crystal  space group  method  remark  energy of mixing from Ag4Sb4Se7S and Na4Sb4Se7S in the R3m structure [meV/atom]
Na2Ag2Sb4Se7S  Cm  r²SCAN+D3(BJ)  doubtful: it includes the strain energy of another functional's geometry  7.112